{"compound": "O vacancy with 2 added H atoms near the amorphous Al2O3/amorphous InGa3Zn2O8 interface", "system": "0.3 Å into the amorphous InGa3Zn2O8 from interface 1", "method": "r²SCAN", "remark": "one site in one model; a metastable level in HSE06; the glass itself may hold the carrier; the same calculation in HSE06 missed its lab check", "ε(+1/0) − E_VBM, a-InGa3Zn2O8 [eV]": 0.69}
{"compound": "interstitial-type H defect near the boundary of non-crystalline HfO2 on non-crystalline InGa3Zn2O8", "system": "0.9 Å into the amorphous InGa3Zn2O8 from interface 1, bonded to 1 O at charge +1, bonded to 1 O at charge -1", "method": "HISS", "remark": "one site in one model; one charge is only metastable; the glass itself may hold the carrier; includes a wider rearrangement of the stack; the H stays a proton, with its electrons on the stack's own atoms; the same calculation in HSE06 missed its lab check", "ε(+1/-1) − E_VBM, a-InGa3Zn2O8 [eV]": 4.70}